Computed values

Within DFT (r2SCAN), NiRh9Ir2 (P4/mmm) is found to have a states at the Fermi level of 1.11 per eV per atom.